Simulation summary

Task: estimate the r2SCAN result for a Ga atom (bonded to 5 O; 3.32 Å from the defect) at an O vacancy (charge +2; the missing O was bonded to 1 In, 2 Ga and 1 Zn; nearest metals In at 2.4 Å, Ga at 2.5 Å, Zn at 2.7 Å, Ga at 2.8 Å and Zn at 3.2 Å) in non-crystalline In–Ga–Zn oxide with [In]:[Ga]:[Zn] = 1:4:1 (remark: such values missed their lab check; a learned potential made the glass; includes a lasting rearrangement of the glass).
Answer: C_Q (e²qQ/h) of ⁷¹Ga -13.1 MHz and EFG asymmetry parameter η 0.88

Task: estimate the HSE06 on r2SCAN geometries result for a Ga atom (with a share of the trapped electrons; neighbours O at 1.86, 1.88 and 1.90 Å; nearest metal Ga at 2.43 Å; 4.04 Å from the defect) at interstitial H (charge -1; as a hydroxyl; nearest metals Ga at 2.5 Å, Ga at 2.5 Å, Ga at 2.6 Å, Ga at 3.0 Å and Ga at 3.1 Å) in amorphous Ga-Zn oxide (Ga:Zn = 2:1) (remark: such values missed their lab check; a learned potential made the glass; metals trap two of the electrons; includes a lasting rearrangement of the glass).
Answer: C_Q (e²qQ/h) of ⁷¹Ga 16.4 MHz and EFG asymmetry parameter η 0.38

Task: estimate the HSE06 on r2SCAN geometries result for a Ga atom (bonded to 4 O; 3.67 Å from the defect) at an O vacancy (charge +2; the missing O was bonded to 3 Zn; nearest metals Zn at 1.8 Å, Zn at 1.9 Å, Ga at 3.0 Å, Ga at 3.1 Å and Ga at 3.2 Å) in amorphous gallium zinc oxide with an atomic Ga:Zn ratio of 1:2 (remark: such values missed their lab check; a learned potential made the glass; includes a lasting rearrangement of the glass; the sign means little, as η is near 1).
Answer: C_Q (e²qQ/h) of ⁷¹Ga -20.9 MHz

Task: estimate the r2SCAN result for a Ga atom (bonded to 5 O; 3.81 Å from the defect) at an O vacancy holding two H (charge 0; as two H on metals; the missing O was bonded to 1 In and 2 Ga; nearest metals Ga at 1.8 Å, In at 2.2 Å, Ga at 2.4 Å, Ga at 3.4 Å and Ga at 3.8 Å) in non-crystalline In–Ga–Zn oxide with [In]:[Ga]:[Zn] = 2:3:1 (remark: such values missed their lab check; a learned potential made the glass).
Answer: C_Q (e²qQ/h) of ⁷¹Ga -34.3 MHz and EFG asymmetry parameter η 0.51